First-principles data

According to DFT (PBE), Sc5Al2N7 (R-3m) has a lattice parameter a of 3.114 angstrom, a c lattice constant of 53.34 angstrom, a theoretical density of 4.191 g/cc and an average nearest-neighbor distance ⟨dNN⟩ of 2.193 angstrom.
At the DFT-LDA level, TaNbN2 (Pmm2) (at 5 GPa) shows a longest center-to-vertex distance in the N coordination polyhedron of 2.211 angstrom and a volume strain εV of -1.325 %.
At the revTPSS level, a 2D slab of BiGaSe2Te (on the lattice of BiSbSe2Te) shows a vacuum work function of 5.78 eV.
According to DFT (PBE), tetragonal Mg2Ir5NiC2 (P4/mbm, No. 127) has an E_f of 0.07 eV per atom.
According to DFT-LDA, orthorhombic IrNiCuAl3 (Cmcm, No. 63) (remark: doubtful: it includes the strain energy of another functional's geometry) has an E_f of -0.44 eV per atom.
At the DFT-LDA level, orthorhombic BPO4 (boron orthophosphate) (I222, No. 23) (-1.5% uniaxial strain along [100]) shows a computed band-gap energy of 6.00 eV.
According to CHGNet 0.3.0+D3(BJ) (machine-learned potential), orthorhombic PbZrO3 (lead(II) zirconate) (Amm2, No. 38) (+0.8% biaxial strain in the (001) plane) has an E_strain of 1.113 meV atom⁻¹ and a direction-averaged in-plane stress σip (positive for tension) of 1.495 GPa.
At the r2SCAN+D3(BJ) level, hexagonal GaBNP (P-6m2, No. 187) shows an average volume per atom of 15.4 Å³ per atom.
At the DFT (PBE) level, RuNiAl2 (P4/mmm) (+3% biaxial strain in the (001) plane, other dimensions held) shows an average DOS within approximately ±0.2 eV of the Fermi level of 0.349 states/eV per atom, a mean Fermi speed of 5.330 10⁵ m/s, an E_strain of 27.15 meV atom⁻¹ and a direction-averaged in-plane stress σip (positive for tension) of 10.62 GPa.
According to PBE+D3(BJ), 1T-stannic selenide (-1% biaxial strain in the (0001) plane) (remark: without LO-TO splitting) has a highest phonon wavenumber at q = 0 (without LO–TO splitting) of 247 cm-1.
At the DFT (PBEsol) level, monoclinic Y2GeSiO7 (Pm, No. 6) shows an electron effective mass m* of 0.49 m0.
According to MACE-MPA-0+D3(BJ) (machine-learned potential), cubic ordered In0.75Ga0.25P (P-43m, No. 215) (-1% uniaxial strain along [110]) has an average volume per atom of 24.4 Å³ per atom.
According to r2SCAN meta-GGA, hexagonal MoTi2C2Si (P-6m2, No. 187) has an average volume per atom of 11.9 Å³ per atom.
At the DFT (PBEsol) level, YFe4Al8 (I4/mmm) shows a lattice parameter a of 8.616 angstrom, a c lattice constant of 4.972 angstrom, a theoretical density of 4.753 g/cc, an average nearest-neighbor distance ⟨dNN⟩ of 2.560 angstrom, a min. Al–1NN distance of 2.500 angstrom and a longest center-to-vertex distance in the Al coordination polyhedron of 3.161 angstrom. In experiments on it, a = 8.72, c = 5.04 Å (CeMn4Al8 type (ordered ThMn12), X-ray diffraction).
At the EAM (force field) level, orthorhombic Ta2WMo2 (Fmmm, No. 69) (+1.6% uniaxial strain along [001], other dimensions held) shows an E_strain of 4.907 meV atom⁻¹ and a σ (uniaxial, tension positive) of 5.879 GPa.
According to WC, monoclinic Ag2CuSn (P2_1/m, No. 11) (-2.25% biaxial strain in the (010) plane) has an average DOS within approximately ±0.2 eV of the Fermi level of 0.256 states/eV per atom.